{"compound": "hexagonal CuCo", "space_group": "P-6m2, No. 187", "method": "PBEsol", "mean density of states in a window of roughly ±0.2 eV centred on EF [states/eV per atom]": 1.036, "mean magnitude of the group velocity on the Fermi surface [10⁵ m/s]": 3.087, "spin polarisation near the Fermi level [%]": -65.65, "highest spin moment of any atom [μ_B]": 1.563}
{"compound": "hexagonal MoWO2S2", "space_group": "P-6m2, No. 187", "system": "under biaxial strain of +2% in the (0001) plane, other dimensions fixed", "method": "PBE+D3(BJ)", "mean density of states in a window of roughly ±0.2 eV centred on EF [states/eV per atom]": 0.138, "E_strain [meV per atom]": 13.59, "average in-plane stress (tensile positive) [GPa]": 7.606}